Mg2TiO4 (Imma) was studied in GW (G0W0@PBEsol), where its calculated electronic band gap equals 6.5 eV.

Within rev-vdW-DF2, MoCo2Au2 (P-3m1) is found to have an average DOS within approximately ±0.2 eV of the Fermi level of 1.028 states/eV per atom, a spin polarization near the Fermi level of -18.86 % and a largest local magnetic moment (spin contribution) of 0.953 Bohr magnetons.

orthorhombic Nb3VCN2 (Immm, #71) was studied in r²SCAN+rVV10, where its calculated electronic band gap equals 0.0 eV.

Within hybrid DFT (HSE06), tetragonal CaTaO3 (P4/mbm, #127) is found to have an average DOS within approximately ±0.4 eV of the Fermi level of 0.216 states/eV per atom, a Hill shear modulus of 79.46 GPa, a VRH-averaged elastic modulus E of 208.6 GPa, an elastic tensor component C11 of 245.9 GPa, an elastic tensor component C12 of 141.5 GPa and an elastic tensor component C13 of 119.4 GPa.

Within PET-MAD-S 1.6 (machine-learned potential), trigonal ordered Sn0.2Si0.8C (P3m1, #156) is found to have an elastic tensor component C44 of 122.5 GPa, a VRH Poisson's ratio of 0.196, a hardness (Vickers, empirical estimate) of 22.46 GPa, a longitudinal wave speed cL in a polycrystal of 9.669 km/s, a polycrystalline shear wave velocity of 5.943 km/s and a ΘD (elastic) of 865.7 K.

Within DFT (r2SCAN), trigonal ordered Mg0.5Hg0.5Se (P3m1, #156) (remark: without LO-TO splitting) is found to have a highest Γ-point phonon frequency of 297 cm⁻¹.

Within DFT (PBEsol), AlSb (P42/mnm) is found to have a ΔE relative to the ZB phase of 73.80 meV atom⁻¹.

B4P2AsSb (R3m) was studied in OFR2, where its me* equals 0.33 m_0.

half-Heusler MgPtSb (F-43m, #216) was studied in DFT (r2SCAN) (remark: without LO-TO splitting), where its highest Γ-point phonon frequency equals 239 cm⁻¹.

ZrSiNbN3 (P3m1) was studied in vdW-DF3-opt1, where its ΔHf equals -1.1 eV per atom.

tetragonal K2CsOI (P4/mmm, #123) was studied in DFT-LDA (remark: doubtful: it includes the strain energy of another functional's geometry), where its ΔHf equals -1.5 eV per atom.

Sn2CN4 (Aea2) was studied in DFT (r2SCAN), where its lowest zone-center optical phonon frequency (negative if imaginary) equals 39.10 cm⁻¹, its orientationally averaged electronic relative permittivity εr,∞ equals 4.056 and its long-wavelength index of refraction (isotropic average) equals 2.014.

AuAg3 (Pmm2) was studied in DFT (r2SCAN) (remark: doubtful: it includes the strain energy of another functional's geometry), where its ΔHf equals 0.0 eV per atom.

orthorhombic WCoPt (Imm2, #44) (-2% [010] uniaxial strain) was studied in DFT-LDA, where its atomic volume equals 13 Å³ per atom.

In the lab, Co (phase not stated) shows an ordered moment of 1.71 μB (for Co, net of 3d and 4s parts, neutron diffraction). rhombohedral Co (R-3m, #166) was studied in r²SCAN+SOC, where its average DOS within approximately ±0.2 eV of the Fermi level equals 0.815 states/eV per atom, its largest local magnetic moment (spin contribution) equals 1.843 Bohr magnetons and its maximum magnitude of the site-projected orbital moment equals 0.076 Bohr magnetons.

Within r²SCAN-L, orthorhombic NbZrCN (Pmm2, #25) is found to have a ΔHf of -1.2 eV per atom.